Computed values

Calculations on Li2AlNbO4 (space group P63/mmc, No. 194) with r2SCAN yield a K0 of 161 GPa. With r2SCAN+rVV10, we obtain for ScHf2Ti3CuTe2 (space group Amm2, No. 38) a K0 of 120 GPa. With r2SCAN+rVV10, we obtain for CuPS (space group Pnma, No. 62) a K0 of 93 GPa. Calculations on Hf3NiO (space group Cmcm, No. 63) with r2SCAN yield a K0 of 178 GPa.